First-principles data

r2SCAN run on Na4Al3Si3O12Cl in P-43n (remark: signs depend on the cell's orientation) finished: piezoelectric stress coefficient (e14) = 0.24 C/m²
r2SCAN run on Mg2CdZnO4 in I-42m, #121 (remark: signs depend on the cell's orientation) finished: piezoelectric stress coefficient (e14) = -0.76 C/m², piezoelectric stress coefficient (e36) = -0.85 C/m²
r2SCAN run on HoAgSe2 in P2_12_12_1, #19 (remark: signs depend on the cell's orientation) finished: piezoelectric stress coefficient (e14) = -0.03 C/m², piezoelectric stress coefficient (e25) = 0.04 C/m², piezoelectric stress coefficient (e36) = 0.12 C/m²
r2SCAN run on RuAsP in Pmn2_1, #31 (remark: signs depend on the cell's orientation) finished: piezoelectric stress coefficient (e15) = -0.02 C/m², piezoelectric stress coefficient (e24) = 0.04 C/m², piezoelectric stress coefficient (e31) = -0.15 C/m², piezoelectric stress coefficient (e32) = -0.09 C/m², piezoelectric stress coefficient (e33) = 0.04 C/m²
r2SCAN run on Zn2(SeO4)(TeO3) in P2_1, #4 (remark: signs depend on the cell's orientation) finished: piezoelectric stress coefficient (e14) = 0.07 C/m², piezoelectric stress coefficient (e16) = -0.04 C/m², piezoelectric stress coefficient (e21) = -0.14 C/m², piezoelectric stress coefficient (e22) = -0.80 C/m², piezoelectric stress coefficient (e23) = 0.09 C/m², piezoelectric stress coefficient (e25) = -0.16 C/m²
r2SCAN run on Sr4O(SeO3)Se2 in Pm (remark: signs depend on the cell's orientation) finished: piezoelectric stress coefficient (e31) = -0.32 C/m², piezoelectric stress coefficient (e32) = -0.85 C/m², piezoelectric stress coefficient (e33) = 0.45 C/m², piezoelectric stress coefficient (e35) = -0.03 C/m²
r2SCAN run on BaCu2SiSeS3 in P1, #1 (remark: signs depend on the cell's orientation) finished: piezoelectric stress coefficient (e21) = 0.22 C/m², piezoelectric stress coefficient (e22) = 0.15 C/m², piezoelectric stress coefficient (e23) = 0.09 C/m², piezoelectric stress coefficient (e24) = -0.26 C/m², piezoelectric stress coefficient (e25) = 0.22 C/m², piezoelectric stress coefficient (e26) = 0.03 C/m²
r2SCAN+U and HSE06 run on Fe2ScSnO6 in P1, #1 (remark: signs depend on the cell's orientation) finished: piezoelectric stress coefficient (e31) = 0.39 C/m², piezoelectric stress coefficient (e32) = 0.23 C/m², piezoelectric stress coefficient (e33) = 0.30 C/m², piezoelectric stress coefficient (e34) = -0.07 C/m², piezoelectric stress coefficient (e35) = 0.21 C/m², piezoelectric stress coefficient (e36) = -0.03 C/m²